| formula | system | functional | result |
|---|---|---|---|
| Nb₂Se₃ | substitutional Ta on the Nb site (Ta_{Nb}) (site 1 of 2) in a sheet, 1 of 14 replaced | r2SCAN+D3(BJ)-ATM | electronic density of states near the Fermi level (within about 0.4 eV) 0.381 states/eV per atom |
| SiBiTe₃ | substitutional Ge on the Bi site (Ge_{Bi}) in a sheet, 1 of 6 replaced | r²SCAN | lattice parameter along the a axis 7.269 angstrom; thickness d from the bottommost to the topmost atom 4.027 angstrom; mean dopant–neighbour distance over the 6 closest atoms 2.986 angstrom; relative change in area per atom -1.786 % |